We ran LDA on Sn₂Cd₂SeTe₃ (space group No. 139) and found that its density of states within about 0.2 eV of the Fermi level is 0.259 states/eV per atom.
When Au₂Co₂TeO₆ (space group No. 12) (+1.5% biaxial strain in the (010) plane) is calculated with OFR2, the largest spin moment on one atom is 2.593 μB.
We ran r2SCAN on SeO3 (space group Cmcm) (at 2 GPa) and found that its mean electron effective mass is 0.62 electron masses.
When bixbyite-type nickelic oxide is calculated with HISS (remark: doubtful: the run may have ended in a false, metastable or unconverged electronic or spin state), the calculated band gap is 0.00 eV.
We ran HSE06+D3(BJ) on titanium(IV) telluride (TiTe₂) (space group No. 194) and found that its density of states within about 0.2 eV of the Fermi level is 0.123 states/eV per atom.
When Ga₄N₂PAs (space group No. 156) (P3m1 order with 40% unlike pairs) is calculated with PET-OMat-S (machine-learned potential), the volume is 16.7 Å³ per atom.
When RuZrNbN₂ (space group No. 160) (-1% uniaxial strain along [0001]) is calculated with PBEsol, the density of states within about 0.2 eV of the Fermi level is 0.572 states/eV per atom, the energy relative to the unstrained cell is 1.403 meV/atom and the uniaxial stress, positive in tension is -3.506 GPa.
When ScZn₂Ga (space group No. 63) (on the lattice of YZn2Ga) is calculated with PBEsol, the density of states within about 0.2 eV of the Fermi level is 0.371 states/eV per atom.
We ran r2SCAN+rVV10 on HgClI (space group P21/m) (remark: without LO-TO splitting) and found that its highest zone-center phonon frequency is 283 cm⁻¹.
When Cu₅CoPd₃Pt (space group No. 25) is calculated with EAM (force field), the lowest optical phonon at the zone centre (negative if imaginary) is 37.05 cm⁻¹.
We ran r2SCAN on KFeF₆ (space group No. 148) and found that its formation energy is -2.34 eV per atom.
We ran PBEsol on Co₂IrAl₄ (space group No. 166) and found that its volume is 13.3 Å³ per atom.
We ran MACE-MPA-0 (machine-learned potential) on GeTi₄C₄Sn (space group No. 82) and found that its formation energy is 0.18 eV per atom.
We ran optB88-vdW on Zr2MoSn2Se10 (space group P3m1) and found that its calculated band gap is 0.00 eV.
When HfZr₃Mo₂Si₄ (space group No. 38) is calculated with r2SCAN+SOC, the density of states within about 0.2 eV of the Fermi level is 0.323 states/eV per atom.
When Y₂SeO₆ (space group No. 121) (-1% biaxial strain in the (110) plane) is calculated with PBEsol, the volume is 13.1 Å³ per atom.